| Formula | Space group | System | Functional | Remark | Isotropic ¹⁷⁷Hf hyperfine coupling a [MHz] | Axial ¹⁷⁷Hf hyperfine coupling b (A∥ = a + 2b) [MHz] |
|---|---|---|---|---|---|---|
| ordered Hf0.5Zr0.5O2 | Pc | complex of a substitutional aluminum impurity at the zirconium site and a substitutional aluminum impurity at the zirconium site, polar orthorhombic phase, Hf and Zr in alternate (001) planes, charge -1, spin 1/2, about C1 symmetry, nucleus: Hf with 7 O at 2.03 to 2.32 Å, 2.21 Å from the atom with the most spin | PBEsol on HSE06 geometries | this charge is never the stable one; the isotropic part lacks core polarization | -9.47 | -0.25 |
| baddeleyite-type HfO2 | - | complex of a lithium interstitial defect and a substitutional nitrogen impurity at the oxygen site, charge -1, spin 1/2, on the O site with 4 Hf at a mean 2.20 Å, about C1 symmetry, nucleus: Hf with 7 O at 2.04 to 2.26 Å, 5.76 Å from the atom with the most spin | HSE06 | hardly checked against measurements for such a metal; this charge is never the stable one; the orbital term is left out, and may be large; the isotropic part lacks core polarization | 16.2 | -0.54 |